With DFT (r2SCAN), we obtain for Ru substituting for Si in Cu2HgSiS4 in Pmn21 (1 in 4) a unit-cell parameter a of 7.660 angstrom, a unit-cell edge length b of 6.446 angstrom, a c lattice constant of 6.266 angstrom, an average distance from the impurity site to the 4 nearest atoms of 2.230 angstrom and a volume change per atom of 0.641 %.